Task: estimate the r2SCAN result for the (211) YCu4In surface (F-43m, no. 216).
Answer: surface energy 1.6 J m-2

Q: What does Boltzmann equation in r2SCAN+rVV10 give for ZnBeTe2 (I-42d) (temperature: 300)?
A: The orientation-averaged phonon thermal conductivity at 300 K from r²SCAN Boltzmann transport calculations is 16.76 W/m-K, the κ_lat along the lowest-conductivity axis (T = 300 K, BTE, r²SCAN) is 15.91 W/m-K, the ratio of largest to smallest principal lattice thermal conductivity at 300 K from the phonon Boltzmann equation at the r²SCAN level is 1.08, the r2SCAN BTE mode-averaged phonon linewidth normalized by frequency at 300 K is 0.51 % and the proportion of κL due to wave-like phonon tunnelling at 300 K (Boltzmann equation, r2SCAN) is 0.85 %.